Relaxed structures from a DFT study of S on N's site next to Si on B's site in BN (F-43m)

They can include metastable forms, forms that only their symmetry keeps from distorting, and reference structures, such as a clean host or a free molecule. Many lattices were held, and may come from another functional. Learned potentials proposed many of the starting structures, and made any amorphous part.

A supercell with the defect (107 B, 107 N, 1 S and 1 Si atoms), relaxed in r2SCAN:
216
Lattice="0 10.8294 0 -10.8294 0 0 0 0 10.8294" pbc="T T T"
B -7.209 0.014 0.015
B -3.623 0.012 0.004
B -0.014 0.018 0.014
B -9.022 1.795 0.008
B -5.4 1.795 0.006
B -1.814 1.801 0.006
B -7.18 3.545 0.026
B -3.6 3.607 0.006
B -0.009 3.58 0.008
B -9.009 5.26 0.015
B -5.384 5.405 0.03
B -7.197 7.221 0.048
B -3.603 7.221 0.007
B -5.41 9.027 0.01
B -1.861 9.07 0.011
B -9.019 9.098 0.086
N -9.93 0.908 0.915
N -6.306 0.903 0.913
N -2.717 0.907 0.91
N -8.11 2.678 0.922
N -4.506 2.707 0.909
N -0.91 2.693 0.909
N -9.921 4.445 0.94
N -6.303 4.499 0.917
N -2.698 4.515 0.902
N -8.137 6.307 0.898
N -4.498 6.315 0.916
N -0.869 6.345 0.869
N -6.3 8.123 0.929
N -2.718 8.132 0.91
N -4.515 9.929 0.91
N -8.108 9.974 0.942
N -0.921 9.954 0.921
N -9.928 8.231 1.013
B -9.023 0.024 1.832
B -5.411 0.001 1.811
B -1.814 0.011 1.813
B -7.212 1.797 1.818
B -3.609 1.808 1.809
B -0.006 1.801 1.814
B -9.027 3.579 1.826
B -5.405 3.607 1.813
B -1.804 3.612 1.803
B -10.821 5.425 1.777
B -7.222 5.408 1.807
B -3.595 5.415 1.806
B -9.039 7.236 1.817
B -5.404 7.22 1.818
B -1.785 7.222 1.785
B -7.212 9.035 1.824
B -3.612 9.026 1.812
B -0.011 9.07 1.861
N -8.117 0.908 2.723
N -4.512 0.904 2.712
N -0.91 0.907 2.717
N -9.928 2.691 2.721
N -6.311 2.705 2.713
N -2.709 2.71 2.709
N -8.121 4.504 2.711
N -4.506 4.511 2.709
N -0.902 4.515 2.697
N -9.928 6.319 2.705
N -6.316 6.314 2.709
N -2.699 6.32 2.698
N -8.118 8.128 2.716
N -4.509 8.123 2.714
N -0.91 8.132 2.718
N -6.311 9.931 2.717
N -2.714 9.931 2.713
N -9.931 9.96 2.741
B -7.217 0.004 3.613
B -3.611 0.002 3.611
B -0.004 0.012 3.622
B -9.026 1.798 3.614
B -5.412 1.805 3.612
B -1.809 1.808 3.609
B -7.216 3.605 3.607
B -3.609 3.611 3.608
B -0.006 3.607 3.6
B -9.029 5.411 3.601
B -5.409 5.412 3.604
B -1.806 5.415 3.595
B -7.217 7.222 3.607
B -3.6 7.22 3.6
B -0.007 7.221 3.603
B -9.027 9.034 3.614
B -5.41 9.027 3.61
B -1.812 9.026 3.611
N -9.931 0.902 4.515
N -6.315 0.902 4.515
N -2.712 0.904 4.512
N -8.12 2.694 4.504
N -4.513 2.707 4.512
N -0.909 2.707 4.506
N -9.934 4.504 4.499
N -6.314 4.509 4.509
N -2.71 4.511 4.506
N -8.123 6.314 4.509
N -4.499 6.316 4.499
N -0.916 6.315 4.498
N -9.931 8.123 4.511
N -6.312 8.124 4.507
N -2.714 8.123 4.509
N -8.12 9.935 4.509
N -4.514 9.928 4.514
N -0.91 9.929 4.514
B -9.029 0.003 5.409
B -5.413 0.002 5.413
B -1.812 0.001 5.41
B -7.217 1.798 5.412
B -3.612 1.805 5.412
B -0.007 1.795 5.4
B -9.029 3.577 5.382
B -5.412 3.607 5.411
B -1.814 3.607 5.405
B -7.217 5.408 5.394
B -3.605 5.412 5.409
B -0.03 5.405 5.384
B -9.032 7.216 5.397
B -5.388 7.22 5.387
B -1.818 7.22 5.403
B -7.218 9.044 5.394
B -3.611 9.027 5.41
B -0.01 9.027 5.409
N -8.121 0.893 6.314
N -4.515 0.902 6.314
N -0.913 0.903 6.305
N -9.934 2.674 6.288
N -6.314 2.7 6.314
N -2.714 2.705 6.311
N -8.127 4.471 6.278
N -4.509 4.509 6.313
N -0.917 4.499 6.303
N -9.967 6.302 6.279
N -6.28 6.32 6.279
N -2.709 6.314 6.316
N -8.12 8.147 6.287
N -4.507 8.124 6.312
N -0.929 8.123 6.3
N -9.934 9.939 6.305
N -6.315 9.929 6.315
N -2.717 9.931 6.311
B -9.154 5.271 7.093
B -7.103 7.32 7.103
B -3.613 0.004 7.217
B -0.015 0.014 7.208
B -9.026 1.787 7.207
B -5.412 1.798 7.217
B -1.818 1.797 7.212
B -0.027 3.545 7.18
B -7.214 3.583 7.214
B -3.607 3.605 7.216
B -5.394 5.408 7.216
B -1.807 5.408 7.222
B -3.607 7.222 7.217
B -0.049 7.221 7.197
B -9.044 9.045 7.206
B -5.394 9.044 7.217
B -1.824 9.035 7.211
B -7.22 10.825 7.219
N -9.964 4.393 8.045
N -10.043 8.207 8.049
N -9.931 0.899 8.117
N -6.314 0.893 8.12
N -2.723 0.908 8.117
N -8.111 2.679 8.111
N -4.504 2.694 8.119
N -0.922 2.678 8.11
N -6.278 4.471 8.126
N -2.712 4.504 8.121
S -8.14 6.318 8.139
N -4.509 6.314 8.123
N -0.898 6.307 8.137
N -6.288 8.147 8.12
N -2.716 8.128 8.118
N -8.13 9.921 8.129
N -4.509 9.935 8.12
N -0.942 9.974 8.108
B -9.032 0.006 9.032
B -5.41 0.003 9.029
B -1.832 0.024 9.023
B -7.207 1.787 9.026
B -3.614 1.798 9.026
B -0.009 1.795 9.022
B -9.011 3.553 9.011
B -5.382 3.577 9.029
B -1.826 3.579 9.026
B -0.015 5.26 9.009
B -3.601 5.411 9.029
B -5.397 7.216 9.031
B -1.817 7.236 9.039
B -7.206 9.045 9.043
B -3.614 9.034 9.027
B -0.086 9.098 9.019
B -7.093 5.271 9.153
Si -9.445 7.366 9.444
N -8.117 0.899 9.931
N -4.515 0.902 9.93
N -0.915 0.908 9.93
N -9.925 2.687 9.925
N -6.289 2.674 9.933
N -2.721 2.691 9.928
N -0.94 4.445 9.921
N -4.5 4.504 9.934
N -9.867 5.834 9.867
N -2.705 6.319 9.928
N -4.511 8.123 9.931
N -1.013 8.231 9.928
N -6.305 9.939 9.934
N -9.94 9.959 9.94
N -2.741 9.961 9.931
N -8.046 4.393 9.964
N -6.28 6.302 9.967
N -8.049 8.206 10.042
B -1.778 5.425 10.821
B -10.8 7.517 10.8
